DFT results

- neutral Cl atom interacting with a neutral Tl atom in vacuum, lowest electronic state found, relative to the separated-atom limit: scalar-relativistic r2SCAN (remark: not checked against measurements; lacks spin-orbit coupling, which matters here) interatomic potential energy U(r) at r = 1 Å 157.1 eV, interatomic potential energy U(r) at r = 1.1 Å 102.5 eV, interatomic potential energy U(r) at r = 1.2 Å 67.55 eV, interatomic potential energy U(r) at r = 1.3 Å 44.35 eV, interatomic potential energy U(r) at r = 1.4 Å 28.58 eV, interatomic potential energy U(r) at r = 1.5 Å 17.76 eV
- neutral In atom interacting with a neutral Os atom in vacuum, lowest electronic state found, relative to the separated-atom limit: scalar-relativistic ωB97M-V (remark: not checked against measurements; lacks spin-orbit coupling, which matters here) interatomic potential energy U(r) at r = 1.8 Å 8.373 eV, interatomic potential energy U(r) at r = 2 Å 2.081 eV, interatomic potential energy U(r) at r = 2.2 Å -0.515 eV, interatomic potential energy U(r) at r = 2.4 Å -1.608 eV
- neutral He atom interacting with a neutral As atom in vacuum, lowest electronic state found, relative to the separated-atom limit: scalar-relativistic r2SCAN (remark: not checked against measurements) interatomic potential energy U(r) at r = 0.7 Å 56.68 eV, interatomic potential energy U(r) at r = 0.8 Å 34.32 eV, interatomic potential energy U(r) at r = 0.9 Å 21.18 eV, interatomic potential energy U(r) at r = 1 Å 13.43 eV, interatomic potential energy U(r) at r = 1.1 Å 8.842 eV, interatomic potential energy U(r) at r = 1.2 Å 6.103 eV
- an isolated pair of neutral Rb and Xe atoms, lowest electronic state found, relative to the separate atoms: scalar-relativistic Hartree-Fock (remark: not checked against measurements) interatomic potential energy U(r) at r = 3.5 Å 0.264 eV, interatomic potential energy U(r) at r = 3.75 Å 0.170 eV, interatomic potential energy U(r) at r = 4 Å 0.118 eV
- neutral Ti atom interacting with a neutral Fe atom in vacuum, lowest electronic state found, relative to the separated-atom limit: scalar-relativistic MP2 (remark: not checked against measurements; less sure, as one determinant describes the pair poorly; far from CCSD(T), as second order isn't enough) interatomic potential energy U(r) at r = 1.3 Å -3.220 eV, interatomic potential energy U(r) at r = 1.4 Å -7.966 eV, interatomic potential energy U(r) at r = 1.5 Å -8.295 eV
- neutral Cl atom interacting with a neutral Kr atom in vacuum, lowest electronic state found, relative to the separated-atom limit: scalar-relativistic CCSD(T) (remark: not checked against measurements) interatomic potential energy U(r) at r = 0.9 Å 186.9 eV, interatomic potential energy U(r) at r = 1 Å 126.1 eV, interatomic potential energy U(r) at r = 1.1 Å 83.98 eV, interatomic potential energy U(r) at r = 1.2 Å 55.99 eV, interatomic potential energy U(r) at r = 1.3 Å 37.82 eV, interatomic potential energy U(r) at r = 1.4 Å 26.15 eV
- neutral S atom interacting with a neutral Sn atom in vacuum, lowest electronic state found, relative to the separated-atom limit: scalar-relativistic MP2 (remark: not checked against measurements) interatomic potential energy U(r) at r = 0.6 Å 865.1 eV, interatomic potential energy U(r) at r = 0.7 Å 519.1 eV, interatomic potential energy U(r) at r = 0.8 Å 311.7 eV, interatomic potential energy U(r) at r = 0.9 Å 193.1 eV, interatomic potential energy U(r) at r = 1 Å 123.8 eV, interatomic potential energy U(r) at r = 1.1 Å 81.28 eV
- neutral Ga atom interacting with a neutral Lu atom in vacuum, lowest electronic state found, relative to the separated-atom limit: scalar-relativistic LDA (remark: not checked against measurements) interatomic potential energy U(r) at r = 2.4 Å -1.957 eV
- an isolated pair of neutral C and La atoms, lowest electronic state found, relative to the separate atoms: scalar-relativistic r2SCAN (remark: not checked against measurements; r2SCAN's free La atom has a configuration that isn't the lowest in CCSD(T)) interatomic potential energy U(r) at r = 1.4 Å 2.288 eV, interatomic potential energy U(r) at r = 1.5 Å -1.178 eV, interatomic potential energy U(r) at r = 1.6 Å -3.219 eV
- neutral Sn atom interacting with a neutral Ba atom in vacuum, lowest electronic state found, relative to the separated-atom limit: scalar-relativistic PBE0 (remark: not checked against measurements) interatomic potential energy U(r) at r = 0.8 Å 770.4 eV, interatomic potential energy U(r) at r = 0.9 Å 490.2 eV, interatomic potential energy U(r) at r = 1 Å 314.5 eV, interatomic potential energy U(r) at r = 1.1 Å 207.1 eV, interatomic potential energy U(r) at r = 1.2 Å 140.4 eV, interatomic potential energy U(r) at r = 1.3 Å 97.21 eV
- neutral Y atom interacting with a neutral Cd atom in vacuum, lowest electronic state found, relative to the separated-atom limit: scalar-relativistic CCSD(T) (remark: not checked against measurements) interatomic potential energy U(r) at r = 1 Å 215.2 eV, interatomic potential energy U(r) at r = 1.1 Å 139.8 eV, interatomic potential energy U(r) at r = 1.2 Å 93.15 eV, interatomic potential energy U(r) at r = 1.3 Å 63.29 eV, interatomic potential energy U(r) at r = 1.4 Å 43.55 eV, interatomic potential energy U(r) at r = 1.5 Å 30.31 eV
- an isolated pair of neutral Br and Rb atoms, lowest electronic state found, relative to the separate atoms: scalar-relativistic MP2 (remark: not checked against measurements) interatomic potential energy U(r) at r = 0.6 Å 1138.6 eV, interatomic potential energy U(r) at r = 0.7 Å 650.5 eV, interatomic potential energy U(r) at r = 0.8 Å 401.8 eV, interatomic potential energy U(r) at r = 0.9 Å 262.7 eV, interatomic potential energy U(r) at r = 1 Å 177.2 eV, interatomic potential energy U(r) at r = 1.1 Å 120.7 eV